Calculated properties

crystal & space group & system & theory & remark & local moment on the Ta atom (charge +1, in its PAW sphere) [μB] & local moment on the Ta atom (charge 0, in its PAW sphere) [μB] & local moment on the Ta atom (charge -1, in its PAW sphere) [μB] \\
\hline
cubic ordered Mg0.75Cd0.25Te & #215 & tantalum substituting for magnesium, alloy with ordered site occupancies & r2SCAN+rVV10 & the spin is unsure & 1.33 & 1.74 & 1.32 \\